Calculated properties

| compound | space group | theory | result |
|---|---|---|---|
| Cu₂SO₄ (copper(I) sulfate) | Fddd, #70 | r²SCAN+rVV10 | mean Bader basin volume V_Bader of Cu 14.0 Å3; mean Bader basin volume V_Bader of S 3.5 Å3; mean Bader basin volume V_Bader of O 13.3 Å3 |
| C₁₁H₁₈CdO₁₀ | P-1, #2 | r²SCAN+rVV10 | mean Bader basin volume V_Bader of Cd 15.0 Å3; mean Bader basin volume V_Bader of H 4.3 Å3; mean Bader basin volume V_Bader of C 8.3 Å3; mean Bader basin volume V_Bader of O 16.4 Å3 |
| Ba₅Sb₈S₁₇ | C2/c, #15 | r²SCAN+rVV10 | mean Bader basin volume V_Bader of Ba 26.8 Å3; mean Bader basin volume V_Bader of Sb 23.3 Å3; mean Bader basin volume V_Bader of S 29.8 Å3 |
| TiV₄Cr | P2₁/m, #11 | DFT (r2SCAN) | mean Bader basin volume V_Bader of Ti 11.4 Å3; mean Bader basin volume V_Bader of V 14.4 Å3; mean Bader basin volume V_Bader of Cr 16.4 Å3 |
| La₂Sc₂CSb₂ | I4/mmm, #139 | DFT (r2SCAN) | mean Bader basin volume V_Bader of La 25.3 Å3; mean Bader basin volume V_Bader of Sc 11.4 Å3; mean Bader basin volume V_Bader of C 17.8 Å3; mean Bader basin volume V_Bader of Sb 41.6 Å3 |
| TaNi₁₄Cu | P4/mmm, #123 | DFT (r2SCAN) | mean Bader basin volume V_Bader of Ta 12.2 Å3; mean Bader basin volume V_Bader of Ni 10.9 Å3; mean Bader basin volume V_Bader of Cu 10.6 Å3 |
| Y₈C₃O | R-3m, #166 | r²SCAN+rVV10 | mean Bader basin volume V_Bader of Y 20.1 Å3; mean Bader basin volume V_Bader of C 20.7 Å3; mean Bader basin volume V_Bader of O 14.7 Å3 |
| Pt5PbSi | P4/mmm | DFT (r2SCAN) | mean Bader basin volume V_Bader of Pt 18.4 Å3; mean Bader basin volume V_Bader of Pb 16.1 Å3; mean Bader basin volume V_Bader of Si 7.2 Å3 |
| Zr₂NiP | P2₁/m, #11 | DFT (r2SCAN) | mean Bader basin volume V_Bader of Zr 14.6 Å3; mean Bader basin volume V_Bader of Ni 17.5 Å3; mean Bader basin volume V_Bader of P 20.0 Å3 |
| CoNi₃Si₄ | P2₁/m, #11 | DFT (r2SCAN) | mean Bader basin volume V_Bader of Co 12.0 Å3; mean Bader basin volume V_Bader of Ni 12.0 Å3; mean Bader basin volume V_Bader of Si 11.6 Å3 |
| CsAsSe2 | P21/c | r²SCAN+rVV10 | mean Bader basin volume V_Bader of Cs 37.9 Å3; mean Bader basin volume V_Bader of As 22.7 Å3; mean Bader basin volume V_Bader of Se 36.6 Å3 |
| Rb₂Mg₃CdF₁₂ | R-3m, #166 | DFT (r2SCAN) | mean Bader basin volume V_Bader of Rb 29.6 Å3; mean Bader basin volume V_Bader of Mg 4.3 Å3; mean Bader basin volume V_Bader of Cd 12.2 Å3; mean Bader basin volume V_Bader of F 15.9 Å3 |
| HfMnAs | Pnma, #62 | DFT (r2SCAN) | mean Bader basin volume V_Bader of Hf 14.4 Å3; mean Bader basin volume V_Bader of Mn 13.0 Å3; mean Bader basin volume V_Bader of As 20.4 Å3 |
| Ba2US6 | P42/nmc | r²SCAN+rVV10 | mean Bader basin volume V_Bader of Ba 26.1 Å3; mean Bader basin volume V_Bader of U 18.4 Å3; mean Bader basin volume V_Bader of S 27.1 Å3 |
| La₈RhIr₄ | R-3m, #166 | DFT (r2SCAN) | mean Bader basin volume V_Bader of La 30.3 Å3; mean Bader basin volume V_Bader of Rh 31.9 Å3; mean Bader basin volume V_Bader of Ir 33.8 Å3 |
| Y₂Pt₄AuGe₃ | P-4m2, #115 | DFT (r2SCAN) | mean Bader basin volume V_Bader of Y 15.1 Å3; mean Bader basin volume V_Bader of Pt 22.2 Å3; mean Bader basin volume V_Bader of Au 20.9 Å3; mean Bader basin volume V_Bader of Ge 15.5 Å3 |